DFT results

transition-state theory on optB88-vdW//r²SCAN+rVV10 predicts that the reaction Cl* + Hf(NMe2)4 → NMe2* + HfCl(NMe2)3 (Hf(NMe2)4 = tetrakis(dimethylamido)hafnium) on chlorinated monoclinic HfO2(-111), with 2.3 terminal Cl and 6.9 bridging Cl per nm² (1.31 nm² cell, gas at 10 Pa) (remark: r2SCAN+rVV10 missed its lab check on sticking probabilities; a lower path may exist; includes the strain of a crowded layer) has a log10 of the site-normalised net rate (s⁻¹) at 150 °C, parallel reactions not considered of -11.8, a log10 of the site-normalised net rate (s⁻¹) at 250 °C, parallel reactions not considered of -10.7, a log10 of the site-normalised net rate (s⁻¹) at 350 °C, parallel reactions not considered of -9.9 and a log10 of the site-normalised net rate (s⁻¹) at 450 °C, parallel reactions not considered of -9.3.